1. Ge1 Y1 (space group I41/amd): r2SCAN meta-GGA average vacancy-set energy 1.59 eV